Simulation summary

compound & symmetry & system & method & remark & result \\
\hline
Sr2HfPtO6 & C2/m & neutral Pt interstitial, 30-atom cell & HSE06 hybrid DFT & - & theoretical width of the largest electronic gap close to EF 2.119 eV; theoretical energy gap between occupied and unoccupied states 2.119 eV \\
H₂CuSeO₅ & #2 & - & r2SCANh & doubtful & theoretical width of the largest electronic gap close to EF 2.773 eV \\